| crystal | symmetry | method | result |
|---|---|---|---|
| F6 Hg1 Si1 | R$\bar{3}$ | r²SCAN | electronic dielectric permittivity ε$_{el}$ (r2SCAN meta-GGA) 2.38 |
| Ca9 O2 Sn3 | P$\bar{3}$m1 | r²SCAN | aa component of the lattice thermal conductivity tensor at 300 K (BTE with r2SCAN force constants) 4.35 W/(m K); κ$_{lat}$,b (300 K, BTE, r2SCAN) 4.35 W/(m K); c-axis lattice thermal conductivity at 300 K from the Boltzmann transport equation with r2SCAN 4.00 W/(m K); phonon mean free path at 50% cumulative lattice thermal conductivity at 300 K (BTE, r2SCAN) 14.0 nm; lattice contribution to the thermal conductivity at 300 K (directional average, single isotope per element, r2SCAN + BTE) 4.30 W/(m K); r2SCAN BTE 4ph share of heat-carrying phonon scattering at T = 300 K 12.3 % |